{"formula": "ordered Mg0.5Zn0.5SnSe2", "sg": "#111", "xc": "DFT (r2SCAN)", "calculated density [g/cm3]": 4.364, "⟨dNN⟩ [Å]": 2.605, "unit cell dimension a [Å]": 6.058, "cell parameter along the c axis [Å]": 6.667, "Sn-site bond length averaged over the 4 nearest neighbours [Å]": 2.906}
{"formula": "CdI2-type SiS2", "sg": "P-3m1", "case": "+2.4% shear strain between [11-20] and [0001]", "xc": "hybrid DFT (HSE06)", "computed smallest direct gap [eV]": 2.865}
{"formula": "AuSb", "sg": "#194", "xc": "DFT (PBEsol)", "E_form [eV atom⁻¹]": -0.04}
{"formula": "TiCu2Ga", "sg": "P4/mmm", "xc": "DFT (r2SCAN)", "calculated density [g/cm3]": 7.441, "⟨dNN⟩ [Å]": 2.675, "unit cell dimension a [Å]": 3.817, "cell parameter along the c axis [Å]": 3.748, "d_min(Cu–any atom) [Å]": 2.675}
{"formula": "InLaSe3", "sg": "#62", "xc": "optB88-vdW", "remark": "doubtful: it includes the strain energy of another functional's geometry", "E_form [eV atom⁻¹]": -1.28}
{"formula": "Nb2PtAu", "sg": "Cmmm", "xc": "hybrid DFT (HSE06)", "computed VBM–CBM gap [eV]": 0.00}
{"formula": "ordered Sn0.25Si0.75STe", "sg": "#1", "xc": "r2SCAN+D3(BJ)", "mean bond length at the Sn site for 2-fold coordination [Å]": 2.443}
{"formula": "ordered Cd0.4Hg0.6S0.6Se0.4", "sg": "#44", "case": "biaxially strained by +2.4% in the (001) plane", "xc": "Stillinger-Weber (force field)", "cell volume per atom [Å3/atom]": 26.7}